Simulation summary

At the HSE06 on r²SCAN geometries level, O_i at the Ga core of the Lomer edge dislocation in gallium arsenide (space group F-43m) (Burgers vector 1/2⟨110⟩, line along ⟨110⟩, glide plane (001), core structure: 5/7 ring, one defect per 16.0 Å of line) (remark: the same calculation in r2SCAN missed its lab check in Si; may be much too strong, as the cell's other dislocations add to the shear; the crystal between the cell's cores is strongly sheared) shows a binding energy to the dislocation (positive = attractive) at a Fermi level 0.28 eV above the VBM of 1.59 eV and a binding energy to the dislocation (positive = attractive) at a Fermi level 0.69 eV above the VBM of 1.59 eV.

According to RPBE, Ge substituting for Rh at the Σ3 (112)[1-10] symmetric tilt grain boundary in CsCl-type RhAl (one solute atom per 0.87 nm²) (remark: not checked against measurements) has a segregation energy at the most stable site, relative to a substitutional site in bulk RhAl (negative = favorable segregation) of -1.14 eV.

At the PBEsol on HSE06 geometries level, the Hf$_\text{Al}$–Hf$_\text{Al}$ center in α-aluminum oxide (space group R-3c) (charge 0, spin 1, about Ci symmetry, nucleus: Al with 6 O at 1.83 to 1.99 Å, 2.9 Å from the atom with the most spin, mean of 2 alike) (remark: the ground state is unsure; the isotropic part lacks core polarization) shows an isotropic hyperfine parameter a for ²⁷Al of 5.53 MHz and a ²⁷Al anisotropic hyperfine constant b (A∥ = a + 2b) of 0.37 MHz.

At the LAK on r²SCAN geometries level, an O atom (bonded to 1 In, 2 Ga and 1 Zn; to 1 In, 1 Ga and 1 Zn without the defect; 3.21 Å from the defect) at an O vacancy with one H 4.2 Å away (charge -1; as H on metal; the missing O was bonded to 1 In and 3 Zn; the metals nearest to the vacant site are Ga at 1.5 Å, In at 1.8 Å, Zn at 2.5 Å, Zn at 2.6 Å and Zn at 3.3 Å) in a-InGaZnO (In:Ga:Zn = 1:1:4) (remark: such values missed their lab check; a learned potential made the glass; metals trap two of the electrons, and in HSE06 such forms are almost never as stable as charge +1) shows a ¹⁷O QCC (C_Q) of 3.00 MHz.

According to HSE06 on r²SCAN geometries, a Zn atom (neighbours O at 1.95, 1.98, 2.04 and 2.10 Å; nearest metal Zn at 2.85 Å; 3.1 Å from the defect) at an O vacancy with one H 4.7 Å away (charge 0; as H on metal; the missing O was bonded to 1 In and 2 Zn; the metals nearest to the vacant site are In at 1.6 Å, Zn at 2.2 Å, Zn at 2.4 Å, Zn at 3.1 Å and Ga at 3.4 Å) in a-InGaZnO (In:Ga:Zn = 1:1:2) (remark: not checked against measurements; a learned potential made the glass; it may ionize in a larger cell; the isotropic part lacks core polarization; this form is never the stable one in HSE06) has an isotropic value of the ⁶⁷Zn hyperfine A tensor of 5.1 MHz, a zinc-67 principal hyperfine parameter A of smallest magnitude of 4.9 MHz, a zinc-67 principal hyperfine parameter A of intermediate magnitude of 5.0 MHz and a largest-magnitude ⁶⁷Zn A-tensor principal component of 5.4 MHz.

At the RPBE + harmonic transition-state theory on rescaled rev-vdW-DF2 geometries and vibrations level, penetration of atomic hydrogen into the silicon-terminated (021) surface of ZrSi$_{2}$ (axes c < a < b, 1.6 H atoms/nm², from its most stable site up to 2.58 Å deep to that 2.58 to 5.16 Å deep, no tunneling) (remark: not checked against measurements) shows a decadic logarithm of the 200 °C rate coefficient in s⁻¹ of 8.0, a decadic logarithm of the 300 °C rate coefficient in s⁻¹ of 8.9 and a decadic logarithm of the 400 °C rate coefficient in s⁻¹ of 9.5.

According to LAK on r²SCAN geometries, an O atom (bonded to 3 In at 2.11 to 2.27 Å) in amorphous In-Ga-Zn oxide (In:Ga:Zn = 10:1:1) (defect-free, quenched sample 7) (remark: such values missed their lab check; a learned potential made the glass) has a ¹⁷O QCC (C_Q) of -2.93 MHz.

At the RPBE//rev-vdW-DF2 level, RuF5* → RuF4* + F* on a RuSi(110) slab (CsCl type, Ru/Si-terminated) with a preadsorbed Si coverage of 14.4 nm⁻² (0.97 nm² of surface per periodic cell) (remark: no saddle was found on the path; further bonds break past the saddle) shows a top of the proposed energy profile, with the gas-phase reactant as the zero of energy of -3.97 eV.